DFT results

Formula	Space group	System	measured	Method	Remark	Result
LiAlI4	I-4	-0.5% biaxial strain in the (100) plane	-	r2SCAN meta-GGA	-	lowest optical phonon at the zone centre (negative if imaginary) 31.01 cm⁻¹
Pd9AlMn2	P-3m1, no. 164	-	-	DFT-LDA	-	density of states within about 0.4 eV of the Fermi level 0.903 states/eV per atom; spin polarisation near the Fermi level 9.70 %; largest spin moment on one atom 3.721 μB
ordered Sc0.5Al0.5N	Cmmm, no. 65	-	-	r2SCAN meta-GGA	-	bulk modulus 231 GPa
AgYSe2	C2/m, no. 12	biaxial ε∥ = -1%, (010) plane	-	HSE06 hybrid DFT	-	theoretical band gap 2.57 eV
MoZrHfTe6	P3m1, no. 156	-	-	r2SCAN meta-GGA	doubtful: it includes the strain energy of another functional's geometry	formation energy -0.67 eV per atom
HgW8	I4/mmm, no. 139	[001] axis strained uniaxially by +3.6%	-	SG4	-	density of states within about 0.2 eV of the Fermi level 0.767 states/eV per atom; energy relative to the unstrained cell 19.03 meV/atom; uniaxial stress, positive in tension 10.21 GPa
ScRhNiCd	F-43m	-	-	HSE06 hybrid DFT	-	density of states within about 0.2 eV of the Fermi level 0.484 states/eV per atom; mean Fermi velocity 4.003 10⁵ m/s
MoZr2HfN4	P2/m, no. 10	-	-	PBEsol+DMFT	-	largest lasting moment of a d shell in the paramagnet 0.166 μB; largest instantaneous moment of a d shell 1.630 μB; mass enhancement of the quasiparticles 1.116
ordered Sn0.125Ge0.75Si0.125	P3m1, no. 156	-	-	DFT-LDA	without LO-TO splitting	highest zone-center phonon frequency 370 cm⁻¹
Sr3GeO	Imma, no. 74	-	-	DFT-LDA	doubtful: the gap is so narrow that the bands may be crossed or inverted	theoretical smallest direct gap 0.062 eV
WZnRa2O6	Fm-3m, no. 225	-	-	HISS	-	bulk modulus 142 GPa
Ta4W3	I4/mmm	-	-	EAM (force field)	-	elastic constant C44 113.8 GPa; Poisson's ratio (Hill average) 0.318; longitudinal speed of sound in a polycrystal 4.500 km/s; transverse speed of sound in a polycrystal 2.327 km/s; elastic Debye temperature 301.9 K
sphalerite-type cadmium selenide	-	biaxial ε∥ = -1.5%, (111) plane	unstrained CdSe (zincblende, F-43m): band gap 1.7 eV (300 K)	PBE0	-	theoretical smallest direct gap 1.873 eV
wurtzite InSb	P63mc	-	InSb (F-43m): band gap 0.17 eV (298 K)	TASK	-	theoretical band gap 0.29 eV
BaLi2SiS4	I-42m, no. 121	-	-	HSE06 hybrid DFT	-	theoretical smallest direct gap 3.726 eV
Hg3SSe2	I-4m2, no. 119	-	-	HSE06 hybrid DFT	-	formation energy -0.29 eV per atom
L12 MnNi3	Pm-3m	-2% uniaxial strain along [001]	-	DFT (PBEsol)	without LO-TO splitting	highest zone-center phonon frequency 308 cm⁻¹
Al2AsSb	P-4m2	-	-	GAM	-	formation energy 0.30 eV per atom
Zn2K2STe2	C2/m, no. 12	-	-	DFT (PBEsol)	-	hole mass (harmonic mean over directions) 0.437 m_e; shear modulus (Hill average) 11.28 GPa; Young's modulus (Hill average) 29.05 GPa; highest zone-centre vibration of the computed cell 355.6 cm⁻¹; Poisson's ratio (Hill average) 0.288; longitudinal speed of sound in a polycrystal 3.052 km/s
La3NOS2	C2/m, no. 12	applied [100]–[010] shear of +0.75%	-	r2SCAN meta-GGA	-	lowest optical phonon at the zone centre (negative if imaginary) 62.68 cm⁻¹; mean electronic relative permittivity 5.587; long-wavelength refractive index (mean over directions) 2.364
Li2KSeCl	I4mm, no. 107	-	-	HSE06 hybrid DFT	-	formation energy -1.58 eV per atom
RuIr	Pmma, no. 51	-	-	HSE06 hybrid DFT	-	density of states within about 0.4 eV of the Fermi level 0.715 states/eV per atom
CaPdAg	Imma	on the lattice of CaPdCu	-	DFT (PBEsol)	-	density of states within about 0.2 eV of the Fermi level 0.289 states/eV per atom; Drude plasma energy (mean over directions) 4.484 eV; resistivity times mean free path, ρλ (mean over directions) 17.80 10⁻¹⁶ Ω m²
Zn3Pt6Mo2Cr	Cmmm, no. 65	-	-	DFT (PBEsol)	not the ground state	volume 14.2 Å³ per atom
wurtzite zinc sulphide	-	[1-100] axis strained uniaxially by -4.5%	unstrained ZnS (2H, P63mc): band gap 3.91 eV (2 K, gap at Gamma)	M05-2X	-	theoretical band gap 5.70 eV
MnCo3	R-3m	-	-	DFT (PBEsol)	doubtful	lowest optical phonon at the zone centre (negative if imaginary) 126.1 cm⁻¹
SrAs2SeS3	P1, no. 1	-	-	DFT (PBEsol)	doubtful: it relaxed to a cell whose proportions differ from the given one's by over 8%	volume 26.4 Å³ per atom
β-CsSiH3	-	-	-	SCAN+rVV10	-	hole mass (harmonic mean over directions) 1.087 m_e
TiZrGe2Si2	F222	-	-	r2SCAN meta-GGA	-	density 5.823 g/cm³; mean distance to the nearest neighbour 2.638 Å; lattice constant a 5.057 Å; lattice constant b 8.659 Å; lattice constant c 8.870 Å; mean distance from the Zr site to its 10 nearest neighbours 2.812 Å
InHgPTe	R3m, no. 160	biaxial ε∥ = +3%, (10-10) plane	-	DFT (PBEsol)	-	lowest optical phonon at the zone centre (negative if imaginary) 32.94 cm⁻¹
BiInY6O2	Fm-3m, no. 225	-	-	PET-OMAD-S (machine-learned potential)	-	lowest optical phonon at the zone centre (negative if imaginary) 83.06 cm⁻¹
In7P2As2Sb3	R3m, no. 160	[0001] axis strained uniaxially by +1.2%	-	r2SCAN meta-GGA	without LO-TO splitting	highest zone-center phonon frequency 303 cm⁻¹